Simulation summary

Task: estimate the MS-B86bl result for neutral rhodium on the magnesium site in Mg₂RhGa (P6₃/mmc) (supercell size: 32 atoms).
Answer: density of states within about 0.4 eV of the Fermi level 0.455 states/eV per atom

Q: What does HISS give for the (010) facet of Ga₅P₂AsSb₂ (Imm2) (t_film = 8.1 Å)?
A: The ionization potential is 5.26 eV.

Q: What does PBEsol give for a neutral missing titanium atom in TiRh₇ (Fm3̄m) (in the titanium-rich limit, using a cell of 32 atoms) (remark: doubtful)?
A: The formation energy is 3.95 eV.

Task: estimate the optB86b-vdW result for a neutral Te vacancy (site 5 of 9) in InSb5Te9 (P3m1) (45-atom cell).
Answer: calculated gap between filled and empty levels 0.000 eV

Q: What does r2SCAN+D3(BJ)-ATM+SOC give for an isolated sheet of ZrTe₂ (R3̄m) (N = 2 layers)?
A: The density of states within about 0.2 eV of the Fermi level is 0.236 states/eV per atom.

Task: estimate the HSE12 result for the (101̄0) facet of Pb₄S₂SeTe (R3̄m) (t_film = 6.2 Å) (remark: doubtful: it includes the strain energy of another functional's geometry).
Answer: surface energy 0.34 J/m²

Task: estimate the EAM (force field) result for Ti₅Ta (P6̄2m) (remark: doubtful: the cell is unstable against strain in DFT).
Answer: shear modulus (Hill average) 31.31 GPa, Young's modulus (Hill average) 85.75 GPa, elastic constant C11 144.4 GPa, elastic constant C12 104.1 GPa, elastic constant C13 69.46 GPa and elastic constant C33 211.0 GPa

Q: What does r2SCAN give for EuOBr (P4/nmm)?
A: The net magnetic moment is 2.00 μB per atom.

Task: estimate the r2SCAN+D3(BJ) result for the (010) facet of Ca₂GaGeAs (P2₁/m) (t_film = 8.3 Å).
Answer: ionization potential 3.80 eV

Task: estimate the LDA result for the (100) facet of CdZn₃S₄ (Pmn2₁) (t_film = 9.6 Å).
Answer: surface energy 0.63 J/m²

Q: What does optB86b-vdW give for a (010) surface slab of YAlO₃ (thickness: approx. 11 Å, indexing: ordered cell)?
A: The ionization potential is 6.34 eV.

Task: estimate the MS-PBEl result for Hf substituting for Nb in A15 Nb3Pt (Pm-3n) (1 in 24) (remark: doubtful: it includes the strain energy of another functional's geometry).
Answer: substitution energy -0.40 eV

Task: estimate the LDA result for a (001) surface slab of TaNb₂ (about 10 Å thick, with hafnium in place of the outermost niobium) (remark: doubtful).
Answer: density of states within about 0.2 eV of the Fermi level 1.200 states/eV per atom

Q: What does PBEsol give for a neutral missing gold atom in CaAuCu₄ (F4̄3m) (24-atom supercell, elemental reference states)?
A: The formation energy is 1.77 eV.

Task: estimate the PBEsol result for a (110) surface slab of VFeGa (about 10 Å thick, with zinc in place of the outermost gallium).
Answer: net magnetic moment 0.03 μB per atom

Task: estimate the PBEsol result for a neutral Mo-on-Ta antisite (site 1 of 2) in Ta2W2MoSi10 (Fmm2) (45-atom cell, from the pure elements).
Answer: formation energy -0.21 eV

Q: What does PBEsol give for RhAuCu₂ (P4/mmm)?
A: The volume is 13.6 Å³ per atom.

Task: estimate the r2SCAN+SOC result for Fe2P-type Pt₂Ge.
Answer: density of states within about 0.4 eV of the Fermi level 0.238 states/eV per atom

Q: What does HISS give for the (001) facet of TaRh₂ (Cmcm) (t_film = 5.8 Å)?
A: The calculated band gap is 0.00 eV.

Q: What does TM give for TlMo₂O₂Cl₇ (P1̄)?
A: The largest spin moment on one atom is 0.817 μB.

Q: What does PBEsol give for a neutral Cd interstitial in Mg2CdZn5O8 (R3m) (48-atom cell)?
A: The calculated widest gap near the Fermi level is 0.561 eV and the calculated gap between filled and empty levels is 0.561 eV.

Q: What does r2SCAN give for Cd₃HgSn₂Si₂P₈ (C2)?
A: The density is 4.787 g/cm³, the mean distance to the nearest neighbour is 2.346 Å, the lattice constant a is 8.195 Å, the lattice constant b is 11.13 Å, the lattice constant c is 8.210 Å and the β of the conventional cell is 90.01 °.

Q: What does MACE-MPA-0 (machine-learned potential) give for EuCuGa₂ (Cmcm)?
A: The bulk modulus is 54 GPa.

Task: estimate the PBEsol result for I substituting for Te (site 2 of 2) in W2S2SeTe (P3m1) (1 in 6) (remark: doubtful).
Answer: net spin moment of the cell 0.000 μB and largest spin moment on one atom 0.000 μB